At the DFT (r2SCAN) level, La17TiSn6O36(010) (No. 1) shows a surface energy of 0.7 J/m2.
According to r²SCAN+rVV10, the (121) surface of InAsS4 (I-4) has a surface energy of 0.4 J/m2.
According to DFT (r2SCAN), the (211) surface plane of thallium iridate (Tl2Ir2O7) (No. 227) has a surface energy of 1.3 J/m2.
At the DFT (r2SCAN) level, the (010) surface of La4Ge3Sb (Cmmm) shows a surface energy of 0.7 J/m2.
According to DFT (r2SCAN), TiBe8Sn7As12P4(032) (No. 1) (remark: may be polar) has a surface energy of 0.9 J/m2.
At the DFT (r2SCAN) level, Y3CoRh(20-1) (No. 11) (remark: perhaps lowered by a distortion) shows a surface energy of 1.1 J/m2.
At the DFT (r2SCAN) level, the (10-11) surface of Ba2CuO2Br (R-3m) shows a surface energy of 0.6 J/m2.
According to DFT (r2SCAN), AgBi4Cu3W8O32(013) (No. 2) has a surface energy of 0.5 J/m2.
According to DFT (r2SCAN), monazite-type thorium orthosilicate(110) has a surface energy of 0.8 J/m2.
According to DFT (r2SCAN), GaAlN2(100) (No. 33) has a surface energy of 2.1 J/m2.
At the DFT (r2SCAN) level, Cu2AlBSe4(110) (No. 82) (remark: perhaps lowered by a distortion) shows a surface energy of 0.8 J/m2.
According to DFT (r2SCAN), Pb7In16ZrO40(100) (No. 42) has a surface energy of 0.8 J/m2.
According to r²SCAN+rVV10, Bi2AsS(01-15) (No. 166) has a surface energy of 0.2 J/m2.
According to r²SCAN+rVV10, Pd4Zn(01-12) (No. 166) has a surface energy of 1.9 J/m2.
At the DFT (r2SCAN) level, Hf3TiN2(201) (No. 12) shows a surface energy of 2.1 J/m2.
At the r²SCAN+rVV10 level, post-perovskite NaIrO3(010) shows a surface energy of 0.9 J/m2.
According to DFT (r2SCAN), Nb6RhAu(111) (No. 200) has a surface energy of 2.5 J/m2.
At the r²SCAN+rVV10 level, CaGa5(0001) (No. 191) shows a surface energy of 0.7 J/m2.
According to DFT (r2SCAN), Nb5Mo(31-3) (No. 12) has a surface energy of 2.4 J/m2.
At the DFT (r2SCAN) level, CaGeF6(100) (No. 225) shows a surface energy of 0.4 J/m2.
At the DFT (r2SCAN) level, the (331) surface of LiCu (Fd-3m) shows a surface energy of 0.9 J/m2.
According to DFT (r2SCAN), the (213) surface plane of dinickel silicide (Ni2Si) (No. 139) (spin polarization neglected) has a surface energy of 1.7 J/m2.
According to DFT (r2SCAN), Ta4Nb2W3(10-10) (No. 164) has a surface energy of 3.1 J/m2.
At the DFT (r2SCAN) level, Lu2WO6(100) (No. 13) shows a surface energy of 1.3 J/m2.